Calculated properties

Compound, Space group, Case, Functional, Remark, Result, experimental value
Pb2CGe, P-4m2, strained +1.5% in shear between [001] and [100], DFT-PBE, -, calculated bandgap energy 0.00 eV, -
Ti2V3Mo3, Pmm2, -, DFT-r2SCAN, -, mean density of states in a window of roughly ±0.2 eV centred on EF 1.142 states/eV per atom, -
VZn3, Pm-3m, "-4.5% biaxial strain in the (001) plane, other dimensions held", DFT-PBE, without LO-TO splitting, maximum zone-center phonon frequency (no LO-TO splitting) 311 cm⁻¹, -
MoCrSb4, P2/m, -, revTPSS, -, net magnetic moment μ 0.00 μB per atom, -
ordered Ba2Mg0.5Zn0.5As2, I222, -0.75% biaxial strain parallel to (001), DFT-PBE, -, maximum distance from As to its first-shell neighbors 2.685 Å; strain perpendicular to the (001) plane 0.484 %, -
rock salt LaAs, -, -, PBE+D4, -, GH 43.95 GPa; Young's modulus E in the Hill approximation 109.2 GPa; elastic modulus C11 170.6 GPa; elastic modulus C12 20.39 GPa; elastic modulus C44 30.22 GPa, -
ZnS, P63mc, +3% biaxial strain in the (0001) plane, DFT-PBEsol, -, conduction-band effective mass 0.16 m0, unstrained ZnS (hexagonal (C6v)): electron mass 0.28 m_e (single crystal)
LaYAl2O6, I-42m, -0.5% biaxial strain in the (001) plane, DFT-r2SCAN, -, strain perpendicular to the (001) plane 0.372 %, -
ThCdSe3, Cmcm, -, DFT (LDA), doubtful, hole eff. mass (directional harmonic avg.) 0.266 m0, -
ordered Ge0.5Sn0.5O, -, two-dimensional (2D) nanosheet, DFT (LDA), -, electron affinity 2.84 eV, -
GeSiN2O, Cm, -1.5% biaxial strain parallel to (100), DFT-PBEsol, -, mean atomic volume 12.6 Å3/atom, -
PbGe3, P3m1, using the SnGe3 cell parameters, DFT (LDA), -, mean density of states in a window of roughly ±0.2 eV centred on EF 0.168 states/eV per atom; Fermi-surface average of vF 4.630 10⁵ m/s, -
cubic BaTiO3, Pm-3m, uniaxial strain ε = +1% along [110], DFT-r2SCAN, -, calculated minimum direct band gap 2.225 eV, "unstrained BaTiO3 (Pm-3m): band gap 3.41 eV (thermal gap from high-temperature equilibrium conductivity (above 600 C), conductivity minimum vs PO2)"
MgGeO3, Cm, -0.5% uniaxial strain along [100], DFT-r2SCAN, doubtful, hole eff. mass (directional harmonic avg.) 4.208 m0, -
HfZrTiN3, C2/m, -, MACE-MPA-0 (machine-learned potential), -, heat of formation -1.75 eV atom⁻¹, -
ordered ZrVW0.5Mo0.5, C2/m, -, DFT-r2SCAN, -, mean density of states in a window of roughly ±0.2 eV centred on EF 1.095 states/eV per atom, -